DFT results

Task: estimate the HSE06 on r2SCAN geometries result for an O atom (neighbours Zn at 2.00 Å (which has 3 O), In at 2.19 Å (6 O), In at 2.30 Å (5 O), In at 2.41 Å (5 O); 2.95 Å from the defect) at an O vacancy (charge +1; the missing O was bonded to 1 In and 2 Zn; nearest metals Zn at 2.1 Å, Zn at 2.2 Å, In at 2.2 Å, Zn at 3.5 Å and In at 5.0 Å) in a-InGaZnO₄ at a low density of 5.24 g/cm³ (remark: not checked against measurements; a learned potential made the glass; this form is never the stable one in HSE06).
Answer: isotropic hyperfine interaction constant of the ¹⁷O nucleus -128 MHz, smallest-magnitude principal component of the oxygen-17 hyperfine interaction -114 MHz, ¹⁷O hyperfine principal value (intermediate in magnitude) -115 MHz and largest-magnitude principal value of the ¹⁷O hyperfine tensor -156 MHz